Computed values

1. ordered Sn₀.₆Ge₀.₄ (space group C2), In-for-Sn substitution (InSn) (site 1 of 6), 1-in-18 replacement: DFT-LDA (remark: doubtful: it includes the strain energy of another functional's geometry) substitution energy 0.3 eV
2. NbTi₂CN₂(110) (space group I4mm), 8.6 Å thick: r2SCAN+SOC calculated band gap 0.0 eV
3. AuSrSbSe₃(010) (space group P2₁/m), 8.0 Å thick: GGA-PBEsol surface energy 0.2 J/m²
4. Cr₄BC (space group I422): HSE calculated band gap 0.0 eV
5. HfPd4Au4 (space group I4/mmm), (001) surface, 7.8 Å film: BEEF-vdW work function 4.8 eV
6. CaZnAsCl (space group R-3m), sheet, 1 layer: rVV10 electron effective mass 0.08 electron masses
7. ordered Ga₀.₅Al₀.₅Bi (space group R3m), neutral vacancy on the Bi sublattice (VBi) (next to 3 Al and 1 Ga), calculated in a cell of 28 atoms: GGA-PBEsol density of states within about 0.4 eV of the Fermi level 0.363 states/eV per atom
8. GaIn₅P₂As₄ (space group P3m1), neutral vacancy on the As sublattice (VAs) (site 2 of 4), calculated in a cell of 48 atoms: GGA-PBEsol (remark: doubtful) net spin moment of the cell 0.333 μB, largest spin moment on one atom 0.026 μB
9. intermetallic Fe₅Pt₄Pd(101) (space group P4/mmm), 10.6 Å thick: HSE03 work function 4.5 eV
10. Cu₃AsS₄ (space group P-43m): optPBE-vdW calculated band gap 0.0 eV; vs experimental value: Cu3AsS4 (enargite, Pmn21): band gap = 1.28 eV
11. Ca₆Si₂O (space group P2₁/c), Hf-for-Ca substitution (HfCa) (site 1 of 3), 1-in-24 replacement: GGA-PBEsol (remark: doubtful: the moment doesn't fit the electron count, so bands are partly filled on this k-mesh) net spin moment of the cell 0.604 μB, largest spin moment on one atom 0.087 μB
12. Ga₃Pb₃Ge₂SbO₁₄ (space group P321), neutral Sb-on-Ga antisite defect (SbGa), calculated in a cell of 46 atoms: rSCAN calculated widest gap near the Fermi level 3.001 eV, calculated gap between filled and empty levels 3.001 eV
13. intermetallic Fe₃Pd₅ (space group Cmmm), neutral vacancy on the Fe sublattice (VFe) (next to 4 Fe and 8 Pd), Pd-rich limit, 32-atom supercell: SOGGA (remark: doubtful: it includes the strain energy of another functional's geometry) formation energy 1.6 eV
14. Ca3PdNi (space group P21/m), (010) surface, 6.2 Å film: optB88-vdW work function 1.9 eV
15. perovskite IrCaO₃: GGA-PBEsol density of states within about 0.4 eV of the Fermi level 0.580 states/eV per atom
16. Y₃SnC (yttrium tin carbide) (space group R-3m), S-for-C substitution (SC), 1-in-7 replacement: r²SCAN density of states within about 0.4 eV of the Fermi level 0.470 states/eV per atom